DFT results

Crystal; Space group; Method; Result
Ca1 F4 In2; I4/mmm, #139; HSE06; computed least direct gap 2.80 eV
Fe3 Mn2; C2/c, #15; r²SCAN; "density 6.94 g/cm³; energy above competing phases 175 meV/atom; cohesive energy 3.92 eV/atom; states at Fermi level 0.56 per eV per atom"
Ge2 Te3; P3̄1m, #162; HSE06; computed band gap 0.00 eV
Nb2 Os1 Ti8; C2/m, #12; r²SCAN; bulk modulus 135 GPa